Sr2B2O5 (space group Immm) was studied in DFT (r2SCAN), where its energy of formation equals -2.9 eV/atom.

C6H4CsNO3 (space group P21/c) was studied in r2SCAN+rVV10, where its energy of formation equals -0.6 eV/atom.

tetragonal Pt₅Ag (space group #123) was studied in DFT (r2SCAN), where its energy of formation equals 0.0 eV/atom.

Within DFT (r2SCAN), rhombohedral Sr₃Th₃UN₈ (space group #166) is found to have an energy of formation of -1.5 eV/atom.

Within r2SCAN+rVV10, orthorhombic bromine mononitrate (space group #19) is found to have an energy of formation of -0.1 eV/atom.

Within DFT (r2SCAN), TmAgSi (space group P-62m) is found to have an energy of formation of -0.6 eV/atom.

tetragonal V₄Fe₅Zn (space group #123) was studied in DFT (r2SCAN), where its energy of formation equals 0.0 eV/atom.

trigonal ordered Cs₀.₅Rb₀.₅BCl₄ (space group #147) was studied in r2SCAN+rVV10, where its energy of formation equals -1.6 eV/atom.